the surface reaction CH3OH_ads → CH3O_ads + H_ads on tetragonal MoSi2(110) terminated by both Mo and Si atoms was studied in rev-vdW-DF2, where its breaking O-H bond distance at the TS equals 1.45 Å, its transition-state imaginary-mode wavenumber with immobile slab atoms, sign dropped equals 1146 cm^-1, its transition-state net Bader charge of the adsorbate equals -0.58 e and its ΔZPE‡ (forward) equals -0.21 eV.